Simulation summary

With DFT-r2SCAN, we obtain for GePtSi (Pmn2_1, orthorhombic) (remark: without LO-TO splitting) a highest Γ-point phonon frequency of 392 1/cm. Calculations on HfS2SnTe2 (P3m1, trigonal) ([11-20] axis strained uniaxially by +3%) with r2SCAN+D3(BJ) yield a lowest Γ-point phonon frequency excluding acoustic modes (imaginary reported as negative) of 15.59 1/cm. With MACE-MPA-0 (machine-learned potential), we obtain for AlCu (P6/mmm, hexagonal) a lowest Γ-point phonon frequency excluding acoustic modes (imaginary reported as negative) of 51.71 1/cm. Calculations on ordered TaGe0.25Sn0.75 (Cmmm, orthorhombic) with DFT-HSE06 yield an electronic density of states near the Fermi level (within about 0.2 eV) of 0.419 states/eV per atom.